DFT results

tetragonal Ni<sub>3</sub>RuGa<sub>4</sub> (P4/mmm)
functional: DFT (r2SCAN)
mean Bader charge (Ni): -0.32 e
mean Bader charge (Ru): -0.66 e
mean Bader charge (Ga): 0.40 e

La₅AuTe₄ (I4/m)
functional: r²SCAN+rVV10
resistivity times mean free path along worst axis: 107 ×10⁻¹⁶ Ω m²

LiNiPaSe₃ (P2₁/m)
functional: r²SCAN with spin–orbit coupling
valence spin splitting: 0.00 meV
valence spin splitting coefficient α: 0.00 eV Å
conduction spin splitting: 0.00 meV
conduction spin splitting coefficient α: 0.00 eV Å

tetragonal XeF<sub>2</sub> (I4/mmm)
functional: r²SCAN+rVV10
volume: 20.1 Å³/atom

monoclinic La<sub>4</sub>Co<sub>2</sub>Sn<sub>5</sub> (C2/m)
functional: DFT (r2SCAN)
elastic constant (C11): 91.3 GPa
elastic constant (C12): 25.3 GPa
elastic constant (C13): 47.0 GPa
elastic constant (C22): 106 GPa
elastic constant (C23): 54.2 GPa
elastic constant (C33): 110 GPa

trigonal KAgFe<sub>2</sub>Cl<sub>8</sub> (P-3m1)
functional: r²SCAN+U+rVV10
formation energy: -1.14 eV/atom

WIr2Zn (P4/mmm)
functional: DFT (r2SCAN)
absorption of a small sphere in water (400 to 700 nm): 10 μm²/μm³
absorption of a small sphere in water (700 to 1350 nm): 5.5 μm²/μm³

monoclinic KEu<sub>2</sub>TaO<sub>6</sub> (C2/m)
functional: DFT (r2SCAN)
magnetisation: 0.96 T